Crystal & Space group & Theory & Remark & Result \\
\hline
GaAsO4 & I41/amd, no. 141 & PBEsol & - & mean electronic relative permittivity 4.490; long-wavelength refractive index (mean over directions) 2.119 \\
Mg4Au4GaSn3 & P-43m, no. 215 & r2SCAN & without LO-TO splitting & highest zone-center phonon 238 cm⁻¹ \\